Within r2SCAN, Zr2MoMg (space group P4/mmm) is found to have a formation enthalpy of 0.0 eV atom⁻¹.